First-principles data

Calculations on LaSiTe (P2_1/m, monoclinic) (NSP calculation) with r2SCAN meta-GGA yield a density of 5.97 g/cm³, a cohesive energy of 4.66 eV/atom and a states at Fermi level of 0.516 per eV per atom.